Sr2CuZn (P63/mmc); r2SCAN+rVV10; bulk modulus 24 GPa
orthorhombic Hf3BN2 (Immm); DFT (r2SCAN); bulk modulus 241 GPa
monoclinic ThZrO4 (thorium zirconium oxide) (P2/c); DFT (r2SCAN); bulk modulus 165 GPa
monoclinic Pt14CuGe (platinum copper germanide) (P2/m); DFT (r2SCAN); bulk modulus 255 GPa
triclinic Ca7MnTaW7O32 (P1); r2SCAN+U+rVV10; bulk modulus 88 GPa
Hf3Si (P42/n); DFT (r2SCAN); bulk modulus 134 GPa
orthorhombic HfTa3Si2 (hafnium tantalum silicide) (Cmmm); DFT (r2SCAN); bulk modulus 206 GPa
Tl2In3Re5O20 (C2/c); DFT (r2SCAN); bulk modulus 22 GPa
tetragonal Cs2Hf4Sb4ON (P4/mmm); DFT (r2SCAN); bulk modulus 43 GPa
monoclinic Zr2Se3 (zirconium selenide) (C2/m); DFT (r2SCAN); bulk modulus 71 GPa
TiNb3Al8 (P4/mmm); DFT (r2SCAN); bulk modulus 134 GPa
rhombohedral Zr6Hg2C5 (zirconium mercury carbide) (R-3m); DFT (r2SCAN); bulk modulus 157 GPa
hexagonal ZrBe2 intermetallic (P6/mmm); DFT (r2SCAN); bulk modulus 123 GPa
orthorhombic Zn5Te4S (Imm2); r2SCAN+rVV10; bulk modulus 56 GPa
W3TcAs8 (C2/m); DFT (r2SCAN); bulk modulus 154 GPa
tetragonal Ru2PtAl4 intermetallic (I4/mmm); DFT (r2SCAN); bulk modulus 202 GPa
monoclinic K2Cd3Te4 (potassium cadmium telluride) (Pm); r2SCAN+rVV10; bulk modulus 21 GPa
triclinic Rb2TeBrClF4 (P-1); DFT (r2SCAN); bulk modulus 13 GPa
TlGaO3 (Pnma); DFT (r2SCAN); bulk modulus 188 GPa
hexagonal YSiO3F (P-62c); DFT (r2SCAN); bulk modulus 138 GPa
Ta3Ru5B2 (P4/mbm); DFT (r2SCAN); bulk modulus 305 GPa
monoclinic LiYSnWO6 (P21); DFT (r2SCAN); bulk modulus 66 GPa
trigonal BaZn2As2 (barium zinc arsenide) (P-3m1); DFT (r2SCAN); bulk modulus 58 GPa
MgHfO3 (R3c); DFT (r2SCAN); bulk modulus 172 GPa